Simulation summary

r2SCAN on HSE06 geometries gives Cr on B's site in BN (F-43m) (charge +1, spin 1, about Td symmetry, nucleus: B with 4 N at 1.55 to 1.57 Å, 4.44 Å from the atom with the most spin, mean of 12 alike) a nuclear quadrupole coupling constant of ¹¹B of -0.17 MHz and a net spin within the atom's Voronoi cell of 0.000 electrons.